Formula	Theory	Remark	W_sep [J/m²]
film of Gd₂BiO₂(103) (I4/mmm) on ZnTe(110) (F4̄3m)	r2SCAN+rVV10	this method failed a lab check: work of separation	0.73